Simulation summary

A (001)-oriented surface of Ru$_{2}$GaBi [No. 4] (thickness t = 10.1 Å) was studied in r2SCAN, where its average DOS within approximately ±0.2 eV of the Fermi level equals 0.925 states/eV per atom. Within PBE, a (001)-oriented surface of AuCd-type MoPt (thickness t = 4.9 Å) is found to have an average DOS within approximately ±0.2 eV of the Fermi level of 0.901 states/eV per atom. A (100)-oriented surface of SrZrAg$_{2}$Ga$_{2}$ [No. 44] (thickness t = 6.4 Å) was studied in PBE, where its average DOS within approximately ±0.2 eV of the Fermi level equals 0.876 states/eV per atom. Within PBEsol, TaRu3 [Pm-3m] is found to have an average DOS within approximately ±0.2 eV of the Fermi level of 1.097 states/eV per atom and an average electron speed at the Fermi level of 4.884 10⁵ m/s. Within PBE, a (11$\bar{2}$0)-oriented surface of LuAuGe [No. 186] (thickness t = 4.4 Å) is found to have an average DOS within approximately ±0.2 eV of the Fermi level of 0.413 states/eV per atom. Within rev-vdW-DF2, YCI [No. 12] is found to have an average DOS within approximately ±0.2 eV of the Fermi level of 0.287 states/eV per atom. Within LDA, CuO (cupric oxide) [No. 131] is found to have an average DOS within approximately ±0.2 eV of the Fermi level of 0.553 states/eV per atom and an average electron speed at the Fermi level of 3.008 10⁵ m/s. Within PBEsol, the (11-20) surface of WMoN2 [P-6m2] (4.3 Å film) is found to have an average DOS within approximately ±0.2 eV of the Fermi level of 0.635 states/eV per atom. A (001)-oriented surface of Cu (copper) [No. 225] (thickness t = 14.3 Å) was studied in PBEsol, where its average DOS within approximately ±0.2 eV of the Fermi level equals 0.319 states/eV per atom. The (001) surface of MnFeO2 [I41/amd] (8.9 Å film) was studied in LDA, where its average DOS within approximately ±0.2 eV of the Fermi level equals 0.737 states/eV per atom, its DOS spin polarization near E$_{F}$ equals -37.64 % and its highest spin magnetic moment among all atomic sites equals 4.113 Bohr magnetons. Within BLYP, HfTiN [No. 31] is found to have an average DOS within approximately ±0.2 eV of the Fermi level of 0.480 states/eV per atom. A (100)-oriented surface of Hf$_{4}$PdCd [No. 12] (thickness t = 17.8 Å) was studied in PBEsol, where its average DOS within approximately ±0.2 eV of the Fermi level equals 1.063 states/eV per atom. Within PBEsol, a (010)-oriented surface of ZrCoH$_{3}$ (zirconium cobalt hydride) [No. 63] (thickness t = 10.3 Å) is found to have an average DOS within approximately ±0.2 eV of the Fermi level of 0.538 states/eV per atom. Within MS2, a (010)-oriented surface of ordered WGe$_{0.5}$Si$_{1.5}$ [No. 38] (thickness t = 9.2 Å) is found to have an average DOS within approximately ±0.2 eV of the Fermi level of 0.529 states/eV per atom. A (100) film of NbWGe2Si2 (about 12 Å thick (on the ordered crystal's own axes)) was studied in PBEsol, where its average DOS within approximately ±0.2 eV of the Fermi level equals 0.567 states/eV per atom. Within PBEsol, a (010)-oriented surface of oP10-iron tetraboride (thickness t = 13.2 Å) is found to have an average DOS within approximately ±0.2 eV of the Fermi level of 0.219 states/eV per atom and a DOS spin polarization near E$_{F}$ of -5.40 %. Pt$_{2}$Ni$_{2}$GeSi [No. 156] was studied in PBEsol, where its average DOS within approximately ±0.2 eV of the Fermi level equals 0.413 states/eV per atom. Within PBEsol, a (100)-oriented surface of B11 ZrAg (thickness t = 8.6 Å) is found to have an average DOS within approximately ±0.2 eV of the Fermi level of 0.918 states/eV per atom. Within PBEsol, GaAlSb2 [Cm] is found to have an average DOS within approximately ±0.2 eV of the Fermi level of 0.390 states/eV per atom. A (010) thin film of Ta$_{2}$O$_{5}$ (tantalum pentoxide) (approx. thickness 13 Å, Se instead of the outermost O) was studied in PBE, where its average DOS within approximately ±0.2 eV of the Fermi level equals 0.387 states/eV per atom. The (10-10) surface of RuNi2Si6 [P-3m1] (13.3 Å film) was studied in BLYP, where its average DOS within approximately ±0.2 eV of the Fermi level equals 0.321 states/eV per atom. A (100)-oriented surface of LaAu$_{2}$Si$_{2}$ [No. 139] (thickness t = 6.6 Å) was studied in PBE, where its average DOS within approximately ±0.2 eV of the Fermi level equals 0.520 states/eV per atom. The (001) surface of rock-salt ZrN [Fm-3m] (13.8 Å film) was studied in PBEsol, where its average DOS within approximately ±0.2 eV of the Fermi level equals 0.285 states/eV per atom. Within PBEsol, the (001) surface of NiBi2 [C2/m] (5.5 Å film) is found to have an average DOS within approximately ±0.2 eV of the Fermi level of 0.511 states/eV per atom. fcc aluminum was studied in WC, where its average DOS within approximately ±0.2 eV of the Fermi level equals 0.381 states/eV per atom and its average electron speed at the Fermi level equals 15.04 10⁵ m/s. Within PBEsol, a (010) thin film of WRuO$_{4}$ (approximately 14 Å in thickness, {110}-oriented in the parent tetragonal frame, sulfur in place of the outermost oxygen) is found to have an average DOS within approximately ±0.2 eV of the Fermi level of 0.494 states/eV per atom. A sheet of MoReSe4 [Cm] (1 layer) was studied in LDA, where its average DOS within approximately ±0.2 eV of the Fermi level equals 0.413 states/eV per atom. A (111)-oriented surface of Zr$_{3}$Al [No. 221] (thickness t = 5.0 Å) was studied in PBEsol, where its average DOS within approximately ±0.2 eV of the Fermi level equals 1.967 states/eV per atom. Within PBE, SrFe$_{2}$As$_{2}$ (Sr-122) [No. 139] is found to have an average DOS within approximately ±0.2 eV of the Fermi level of 0.577 states/eV per atom. The (10-10) surface of Li2RhPtGa4 [R-3m] (6.3 Å film) was studied in r2SCAN, where its average DOS within approximately ±0.2 eV of the Fermi level equals 0.433 states/eV per atom. Within PBEsol, a (110)-oriented surface of Th$_{3}$B$_{2}$C$_{3}$ [No. 10] (thickness t = 13.0 Å) is found to have an average DOS within approximately ±0.2 eV of the Fermi level of 0.371 states/eV per atom. Within r2SCAN, a (10$\bar{1}$0)-oriented surface of ZnNiTe$_{2}$ [No. 164] (thickness t = 7.3 Å) is found to have an average DOS within approximately ±0.2 eV of the Fermi level of 0.462 states/eV per atom.